Computed values

Au2Sr [#191] by r2SCAN → formation energy -0.80 eV per atom